Formula; Symmetry; Theory; Result
Ga9Pt2Dy3; Immm; r2SCAN meta-GGA; "elastic constant (C11) 180 GPa; elastic constant (C12) 61.2 GPa; elastic constant (C13) 66.1 GPa; elastic constant (C22) 148 GPa; elastic constant (C23) 63.3 GPa; elastic constant (C33) 207 GPa"
Rh2NbYSb2; Pmn2_1; r2SCAN meta-GGA; "elastic constant (C11) 218 GPa; elastic constant (C12) 87.8 GPa; elastic constant (C13) 91.3 GPa; elastic constant (C22) 201 GPa; elastic constant (C23) 86.1 GPa; elastic constant (C33) 217 GPa"
Ag5Mg4Ca; P4/mmm; r2SCAN meta-GGA; "elastic constant (C11) 72.2 GPa; elastic constant (C12) 57.6 GPa; elastic constant (C13) 53.2 GPa; elastic constant (C33) 89.9 GPa; elastic constant (C44) 39.8 GPa; elastic constant (C66) 48.8 GPa"
Au2SeS; Cm; r2SCAN+rVV10; "elastic constant (C44) 19.0 GPa; elastic constant (C55) 17.2 GPa; elastic constant (C66) 4.9 GPa; elastic constant (C15) -11.4 GPa; elastic constant (C25) 5.7 GPa; elastic constant (C35) -6.3 GPa"
C10H6Br4Cl2HgN2; P-4b2; r2SCAN+rVV10; "elastic constant (C11) 27.7 GPa; elastic constant (C12) 10.8 GPa; elastic constant (C13) 10.6 GPa; elastic constant (C33) 26.8 GPa; elastic constant (C44) 4.0 GPa; elastic constant (C66) 11.1 GPa"
C5H6N2OS; P2_1/c; r2SCAN+rVV10; "elastic constant (C11) 19.8 GPa; elastic constant (C12) 10.3 GPa; elastic constant (C13) 21.4 GPa; elastic constant (C22) 36.3 GPa; elastic constant (C23) 10.8 GPa; elastic constant (C33) 35.0 GPa"
Ni2CoCa4C5; C2/m; r2SCAN meta-GGA; elastic constant (C46) -2.9 GPa
W2ZnCuSr4O12; P4/m; r2SCAN meta-GGA; "elastic constant (C11) 257 GPa; elastic constant (C12) 83.3 GPa; elastic constant (C13) 119 GPa; elastic constant (C33) 180 GPa; elastic constant (C44) 51.5 GPa; elastic constant (C66) 23.7 GPa"
Ba2Sr3Au2; C2/m; r2SCAN meta-GGA; "elastic constant (C44) 10.8 GPa; elastic constant (C55) 8.7 GPa; elastic constant (C66) 11.1 GPa; elastic constant (C15) 3.9 GPa; elastic constant (C25) -0.5 GPa; elastic constant (C35) -1.0 GPa"
Ca8Sn2Ge; C2/m; r2SCAN meta-GGA; "elastic constant (C44) 27.6 GPa; elastic constant (C55) 11.0 GPa; elastic constant (C66) 28.0 GPa; elastic constant (C15) -7.3 GPa; elastic constant (C25) 1.4 GPa; elastic constant (C35) -4.3 GPa"
MgSr2P2; Cmc2_1; r2SCAN+rVV10; "elastic constant (C44) 29.6 GPa; elastic constant (C55) 40.4 GPa; elastic constant (C66) 36.6 GPa"
C10H8Br2N2Pb; C2/c; r2SCAN+rVV10; "elastic constant (C44) 1.5 GPa; elastic constant (C55) 7.8 GPa; elastic constant (C66) 1.3 GPa; elastic constant (C15) 2.6 GPa; elastic constant (C25) 1.7 GPa; elastic constant (C35) 5.1 GPa"